Crystal; Symmetry; Case; Functional; Remark; Result; expt.
KSb2; C2/m; -; PET-OMat-S (machine-learned potential); -; volume 40.2 Å³ per atom; -
CdGeI4; Pm; ultrathin sheet, 2 layers; PBE+D3(BJ); -; electron affinity 3.96 eV; -
MnCo; Pm-3m; point defect Cu_Co, 1 in 16; PBEsol; -; "density of states within about 0.4 eV of the Fermi level 0.941 states/eV per atom; spin polarisation near the Fermi level 61.36 %; net spin moment of the cell 63.07 μB; largest spin moment on one atom 2.754 μB"; -
geikielite (MgTiO3); R-3; (11-20) facet, 7.6 Å film; r2SCAN; -; computed smallest direct gap 3.197 eV; bulk MgTiO3 (geikielite, R-3): band gap 3.7 eV
TaSi2 (001) surface; I4/mmm; 8.2 Å film; revPBE; -; density of states within about 0.2 eV of the Fermi level 0.376 states/eV per atom; -
rhombohedral Sb2Te3; -; ultrathin sheet, 1 layer; r2SCAN+D4; -; mean electron effective mass 0.11 electron masses; -
C54-TiSi2 (001) surface; -; 4.3 Å film; PBE; -; work function 3.94 eV; TiSi2 (Fddd): work function 4 eV
KNaPdH4; I-4m2; -; PBE; -; "mean electronic relative permittivity 3.145; long-wavelength refractive index (mean over directions) 1.773; birefringence (extraordinary less ordinary index) -0.047"; -
GeSiC2 (11-20) surface; R3m; 7.9 Å film; PBE; -; surface energy 1.79 J/m²; -
AlGa5Se3S3; -; ultrathin sheet; PBE+D3; -; formation energy -0.55 eV per atom; -
NiAs-type VP (10-10) surface; P63/mmc; 10.7 Å film; PBE; doubtful: it includes the strain energy of another functional's geometry; surface energy 1.61 J/m²; -
Ga2Al3As3Sb2; P1; neutral point defect Al_Ga (next to 4 As), 30-atom cell; PBE; -; "mean outward shift of the defect site's first shell of neighbours -0.011 Å; largest shift of a host atom 0.011 Å"; -
NbSiC2; R3m; -; PBE; -; "lattice constant a 3.206 Å; lattice constant c 16.70 Å"; -
SnPtSe4; P2/m; -; rev-vdW-DF2; -; "lattice constant a 5.518 Å; lattice constant b 3.835 Å; lattice constant c 6.615 Å"; -
hcp Ti (0001) surface; -; 9.3 Å film; PBE; -; surface energy 1.96 J/m²; Ti (P63/mmc): mean surface energy 1.7 J/m²
SiGe; C2/m; (100) surface, 12.8 Å film, hydrogen-capped; r2SCAN; -; ionization potential 4.68 eV; -
zinc-blende GaAs; F-43m; -; PBE; -; computed band gap 0.15 eV; band gap 1.43 eV (bulk)
NiPtAs4; P21/c; point defect Sn_As (next to 1 As, 2 Ni and 1 Pt), 1 in 16; AM05; doubtful: it includes the strain energy of another functional's geometry; substitution energy 0.53 eV; -
Cu3AsSe4; I-42m; point defect Sn_As, 1 in 4; PBEsol; -; density of states within about 0.4 eV of the Fermi level 0.388 states/eV per atom; -
PdPTe (010) surface; Cm; 9.1 Å film; PBE; -; density of states within about 0.2 eV of the Fermi level 0.441 states/eV per atom; -
SnSi4Ge5; R3m; neutral point defect V_Ge (site 4 of 5), 30-atom cell; LDA; -; density of states within about 0.4 eV of the Fermi level 0.189 states/eV per atom; -
HfTiB2; P21/m; neutral point defect B_i, 32-atom cell; PBEsol; -; density of states within about 0.4 eV of the Fermi level 0.468 states/eV per atom; -
CsAsF6 (11-20) surface; R-3; 11.1 Å film; PBE; -; electron affinity 3.48 eV; -
GaP3O9; Cc; -; PBE; -; volume 12.6 Å³ per atom; -
W2MoS6; Cm; ultrathin sheet, 2 layers; PET-OMAD-S+D3(BJ) (machine-learned potential); -; cleavage energy 0.94 J/m²; -
Ba2Sr2MoRuO8; Amm2; neutral point defect V_O (site 2 of 5), 28-atom cell; PBEsol; -; "computed widest gap near the Fermi level 0.302 eV; computed gap between filled and empty levels 0.302 eV"; -
Mo3Se2STe3; -; ultrathin sheet; r2SCAN; doubtful; ionization potential 5.45 eV; -
TaWS2Se2; P3m1; neutral point defect V_Ta, 24-atom cell; r2SCAN; -; density of states within about 0.4 eV of the Fermi level 0.234 states/eV per atom; -
KNaTa2O6; P4/mmm; N substituting for O (4-fold site), 1 in 24; r2SCAN; -; "net spin moment of the cell 1 μB; largest spin moment on one atom 0.594 μB"; -
Sn2Pb3Si3 (11-20) surface; P3m1; 4.4 Å film; PBE; -; surface energy 0.25 J/m²; -
Ga6AlIn5As3Sb9; Cm; -; PET-OMat-S (machine-learned potential); -; volume 31.0 Å³ per atom; -
TaW; Cmmm; -; PBEsol; -; density of states within about 0.4 eV of the Fermi level 0.700 states/eV per atom; -